DFT results

C substituting for O in a TiN(001)/monoclinic ZrO2(010)/TiN(001) stack carrying 5.5 extra O atoms per nm², 0.8 Å from the electrode's outer plane at interface 1, at a site bonded to 1 Ti + 2 Zr, 9.2×10¹³ per cm² by r2SCAN (remark: one site in one model; the defect moves or rebonds away from this site; includes another atom's leaving its site; includes a wider rearrangement of the stack; only its sign was checked against measurements) → electron barrier shift (positive for an increase in effective work function) 0.16 eV
Pt vacancy in a stack of monoclinic HfO2(010) between Pt(111) electrodes, in the electrode's outer plane at interface 1, at a site bonded to 1 O + 9 Pt, 9.4×10¹³ per cm² by LAK (remark: one site in one model; run without spin; only its sign was checked against measurements) → electron barrier shift (positive for an increase in effective work function) 0.06 eV
Cl replacing O in the TaN(001)/m-HfO2(001)/TaN(001) MIM stack, 2.2 Å from the electrode's outer plane at interface 1, at a site bonded to 2 Hf + 1 Ta, 7.5×10¹³ per cm² by PBEsol (remark: one site in one model; only its sign was checked against measurements) → electron barrier shift (positive for an increase in effective work function) -0.22 eV
Al_N in the TiN(001)/m-HfO2(010)/TiN(001) stack, 2.4 Å from the electrode's outer plane at interface 1, at a site bonded to 5 Ti, 9.4×10¹³ per cm² by HSE06 (remark: one site in one model; the defect moves or rebonds away from this site; only its sign was checked against measurements) → electron barrier shift (positive for an increase in effective work function) 0.22 eV
interstitial H in a stack of monoclinic HfO2(010) sandwiched between W(110) electrodes, 3.8 Å inside the electrode from interface 1, 9.4×10¹³ per cm² by PBEsol (remark: one site in one model; only its sign was checked against measurements) → electron barrier shift (positive for an increase in effective work function) -0.02 eV
N-for-O substitution in the TiN(001)/a-SiO2/TiN(001) stack (excess O: 1.7 nm⁻²), 1.9 Å from the electrode's outer plane at interface 1, at a site bonded to 2 Si + 1 Ti, 8.6×10¹³ per cm² by HSE06 (remark: one site in one model; only its sign was checked against measurements) → electron barrier shift (positive for an increase in effective work function) 0.24 eV
Ti vacancy in a stack of amorphous HfO2 and amorphous SiO2 between TiN(001) electrodes with 1.7 more O per nm², in the electrode's outer plane at interface 1 (with the amorphous HfO2), at a site bonded to 5 N + 1 O, 8.6×10¹³ per cm² by HSE06 (remark: one site in one model; only its sign was checked against measurements) → electron barrier shift (positive for an increase in effective work function) 0.30 eV
W vacancy in a stack of orthorhombic Hf0.5Zr0.5O2 between W(001) electrodes with 6.0 more O per nm², in the electrode's outer plane at interface 1, at a site bonded to 2 O + 6 W, 7.5×10¹³ per cm² by PBEsol (remark: one site in one model; includes another atom's leaving its site; includes a wider rearrangement of the stack; another form of the defect shifts it differently; only its sign was checked against measurements) → electron barrier shift (positive for an increase in effective work function) -0.18 eV
interstitial H in a stack of orthorhombic Hf0.5Zr0.5O2 between TiN(111) electrodes with 5.6 more O per nm², 2.5 Å from the electrode's outer plane at interface 1, 6.3×10¹³ per cm² by LAK (remark: one site in one model; the oxide holds a little charge at the Fermi level; only its sign was checked against measurements) → electron barrier shift (positive for an increase in effective work function) 0.14 eV
interstitial C in a stack of amorphous HfO2 between Ru(0001) electrodes, 1.0 Å from the electrode's outer plane at interface 1, 10.5×10¹³ per cm² by PBEsol (remark: one site in one model; only its sign was checked against measurements) → electron barrier shift (positive for an increase in effective work function) 0.09 eV
N_i in the Mo(110)/a-SiO2/Mo(110) stack with 1.8 excess O per nm², in the electrode's outer plane at interface 1, 8.9×10¹³ per cm² by HSE06 (remark: one site in one model; includes a wider rearrangement of the stack; only its sign was checked against measurements) → electron barrier shift (positive for an increase in effective work function) -0.13 eV
interstitial H in a stack of monoclinic HfO2(010) between Mo(110) electrodes with 5.6 more O per nm², 1.6 Å from the electrode's outer plane at interface 1, 9.4×10¹³ per cm² by PBEsol (remark: one site in one model; only its sign was checked against measurements) → electron barrier shift (positive for an increase in effective work function) 0.12 eV
O interstitial in an electrode/dielectric/electrode stack of amorphous Ta2O5 between TiN(001), 2.2 Å inside the electrode from interface 1, 8.6×10¹³ per cm² by PBEsol (remark: one site in one model; the defect moves or rebonds away from this site; the oxide holds a little charge at the Fermi level; only its sign was checked against measurements) → electron barrier shift (positive for an increase in effective work function) -0.03 eV
extra N atom at an interstitial site in a stack of monoclinic HfO2(001) between TaC(001) electrodes, 2.0 Å from the electrode's outer plane at interface 1, 7.5×10¹³ per cm² by r2SCAN (remark: one site in one model; the defect moves or rebonds away from this site; another form of the defect shifts it differently; only its sign was checked against measurements) → electron barrier shift (positive for an increase in effective work function) 0.41 eV
oxygen vacancy defect in an amorphous ZrO2 capacitor with top and bottom Pt(111) electrodes, 3.9 Å from the electrode's outer plane at interface 1, in the amorphous ZrO2, at a site bonded to 3 Zr, 9.9×10¹³ per cm² by r2SCAN (remark: one site in one model; includes another atom's leaving its site; includes a wider rearrangement of the stack; only its sign was checked against measurements) → electron barrier shift (positive for an increase in effective work function) -0.54 eV
C-for-O substitution in the TaN(001)/a-Al2O3/TaN(001) stack (excess O: 4.8 nm⁻²), 2.1 Å from the electrode's outer plane at interface 1, at a site bonded to 2 Al + 1 Ta, 8.0×10¹³ per cm² by r2SCAN (remark: one site in one model; only its sign was checked against measurements) → electron barrier shift (positive for an increase in effective work function) 0.13 eV
O interstitial in an amorphous SiO2 stack between TaN(001) electrodes with 4.0 nm⁻² excess O, 2.1 Å from the electrode's outer plane at interface 2, 8.0×10¹³ per cm² by r2SCAN (remark: one site in one model; only its sign was checked against measurements) → electron barrier shift (positive for an increase in effective work function) 0.21 eV
Y on Si's site in a stack of amorphous SiO2 between Ru(0001) electrodes with 1.1 more O per nm², 2.6 Å from the electrode's outer plane at interface 1, at a site bonded to 4 O, 10.5×10¹³ per cm² by HSE06 (remark: one site in one model; another form of the defect shifts it differently; run without spin; only its sign was checked against measurements) → electron barrier shift (positive for an increase in effective work function) 0.64 eV
interstitial O in a stack of a-Al2O3 between Mo(110) electrodes, O-enriched by 6.2 per nm², 3.3 Å inside the electrode from interface 1, 8.9×10¹³ per cm² by HSE06 (remark: one site in one model; only its sign was checked against measurements) → electron barrier shift (positive for an increase in effective work function) 0.01 eV
F_i in the W(110)/a-Al2O3/W(110) stack with 6.2 excess O per nm², 1.8 Å from the electrode's outer plane at interface 1, 8.8×10¹³ per cm² by LAK (remark: one site in one model; only its sign was checked against measurements) → electron barrier shift (positive for an increase in effective work function) 0.24 eV
Y replacing Al in the TiN(001) / a-Al2O3 / TiN(001) stack with 5.2 O atoms per nm² in excess, 3.6 Å from the electrode's outer plane at interface 1, in the amorphous Al2O3, at a site bonded to 1 N + 5 O, 8.6×10¹³ per cm² by HSE06 (remark: one site in one model; the defect moves or rebonds away from this site; includes a wider rearrangement of the stack; another form of the defect shifts it differently; only its sign was checked against measurements) → electron barrier shift (positive for an increase in effective work function) -1.02 eV
F_O substitution in the W(110)/amorphous SiO2/W(110) sandwich containing 1.8 extra O per nm², 3.0 Å from the electrode's outer plane at interface 1, at a site bonded to 1 Si + 2 W, 8.8×10¹³ per cm² by r2SCAN (remark: one site in one model; the defect moves or rebonds away from this site; includes a wider rearrangement of the stack; only its sign was checked against measurements) → electron barrier shift (positive for an increase in effective work function) 0.18 eV
H_i defect in an MIM stack, Ru(0001)/a-Al2O3/Ru(0001), 1.1 Å from the electrode's outer plane at interface 1, 10.5×10¹³ per cm² by LAK (remark: one site in one model; only its sign was checked against measurements) → electron barrier shift (positive for an increase in effective work function) 0.01 eV
N replacing O in the Ti3AlC(001)/m-HfO2(001)/Ti3AlC(001) MIM stack, 1.7 Å from the electrode's outer plane at interface 1, at a site bonded to 2 Hf + 1 Ti, 7.5×10¹³ per cm² by PBEsol (remark: one site in one model; the defect moves or rebonds away from this site; the oxide holds a little charge at the Fermi level; only its sign was checked against measurements) → electron barrier shift (positive for an increase in effective work function) 0.10 eV